DFT results

optB88-vdW run on PdTa2Se5 [Cmcm], sheet, 1 layer finished: work function = 5.19 eV